DFT results

Rh [Fm-3m], N adatom on the (111) surface, unreconstructed, with the B step (close-packed, with a triangular microfacet), on the vicinal (332) surface with terraces 12.3 Å wide, one N per 8.0 Å of step by RPBE on rescaled PBEsol geometries (remark: the same calculation in r2SCAN+rVV10 missed its lab check; a single point with large forces left, so relaxing it would change the energy) => binding energy to the step (from its best terrace site to its best step site, positive if it gathers at steps) -0.06 eV, change in the step energy per length (on moving the N from the terrace to the step) 7 meV/Å, log10 of the ratio of its best step site's occupancy to its best terrace site's (dilute Boltzmann estimate at 25 °C) -1.0, log10 of the ratio of its best step site's occupancy to its best terrace site's (dilute Boltzmann estimate at 200 °C) -0.6, log10 of the ratio of its best step site's occupancy to its best terrace site's (dilute Boltzmann estimate at 400 °C) -0.4
Ir [Fm-3m], Cl adatom on the (111) surface, unreconstructed, with the B step (close-packed, with a triangular microfacet), on the vicinal (332) surface with terraces 12.5 Å wide, one Cl per 8.1 Å of step by RPBE on rescaled PBEsol geometries (remark: the same calculation in r2SCAN+rVV10 missed its lab check) => binding energy to the step (from its best terrace site to its best step site, positive if it gathers at steps) 0.65 eV, change in the step energy per length (on moving the Cl from the terrace to the step) -78 meV/Å, log10 of the ratio of its best step site's occupancy to its best terrace site's (dilute Boltzmann estimate at 25 °C) 10.9, log10 of the ratio of its best step site's occupancy to its best terrace site's (dilute Boltzmann estimate at 200 °C) 6.9, log10 of the ratio of its best step site's occupancy to its best terrace site's (dilute Boltzmann estimate at 400 °C) 4.8